DFT results

- Ca₃Sc₃Ge₂TaO₁₄ (P321), in the Ca₃Sc₃Si₂TaO₁₄ lattice: r²SCAN harmonic mean of the directional hole effective masses 1.981 m_0
- NaHg2GaS4 (I-42m), +0.75% biaxial strain in the (001) plane: DFT-LDA harmonic mean of the directional hole effective masses 0.316 m_0
- K₂NaBi (P6₃/mmc): r²SCAN harmonic mean of the directional hole effective masses 0.616 m_0, Voigt–Reuss–Hill shear modulus 9.52 GPa, VRH Young's modulus 23.29 GPa, C11 30.39 GPa, C12 8.39 GPa
- wakefieldite (yttrium orthovanadate), (100) biaxial strain, ε = +2%: GGA-PBEsol harmonic mean of the directional hole effective masses 4.299 m_0, energy relative to the unstrained structure 9.687 meV/atom, avg. in-plane stress (+ = tension) 5.872 GPa
- Mg₂BeCd₃Te₆ (P3m1), (0001) biaxial strain, ε = -0.5%: mBJ harmonic mean of the directional hole effective masses 0.437 m_0
- NaPbCoH₆ (Cm): GGA-PBEsol (remark: doubtful) harmonic mean of the directional hole effective masses 1.480 m_0
- RbLuTe₂ (P6₃/mmc): r²SCAN harmonic mean of the directional hole effective masses 0.397 m_0, Voigt–Reuss–Hill shear modulus 19.11 GPa, VRH Young's modulus 47.53 GPa, C11 56.88 GPa, C12 19.31 GPa
- tin carbide (P6₃mc), under uniaxial strain of -1.6% in the [112̄0] direction: optB88-vdW harmonic mean of the directional hole effective masses 0.260 m_0, energy relative to the unstrained structure 3.083 meV/atom, uniaxial tensile stress (negative in compression) -3.731 GPa
- Mg₃Sb₂O₈ (Cmce): GGA-PBEsol (remark: doubtful) harmonic mean of the directional hole effective masses 2.360 m_0
- SrPdBr₆ (R3̄): GGA-PBEsol (remark: doubtful: two programs disagree under PBEsol) harmonic mean of the directional hole effective masses 3.473 m_0, Poisson's ratio (Voigt–Reuss–Hill average) 0.366, isotropic aggregate VP 2.789 km/s
- CaZnAsI (R3̄m), sheared by +1.8% between the [11̄00] and [0001] axes: DFT-LDA harmonic mean of the directional hole effective masses 0.276 m_0, energy relative to the unstrained structure 0.244 meV/atom, shear stress 0.157 GPa
- C₄H₆N₂Se₃ (P2₁/c): r²SCAN+D3(BJ) (remark: doubtful) harmonic mean of the directional hole effective masses 3.880 m_0
- SrO2 (I4/mmm), at 12 GPa: MVS (remark: doubtful) harmonic mean of the directional hole effective masses 2.184 m_0
- SrSi₄O₉ (P6̄c2): r²SCAN harmonic mean of the directional hole effective masses 1.983 m_0, Voigt–Reuss–Hill shear modulus 78.72 GPa, VRH Young's modulus 200.3 GPa, C11 235.6 GPa, C12 73.06 GPa
- Zn₂InPN₄ (I4̄): optB88-vdW (remark: doubtful) harmonic mean of the directional hole effective masses 0.984 m_0
- digallium pentatelluride (I4/m), under uniaxial strain of +3% in the [100] direction: r²SCAN (remark: doubtful) harmonic mean of the directional hole effective masses 0.436 m_0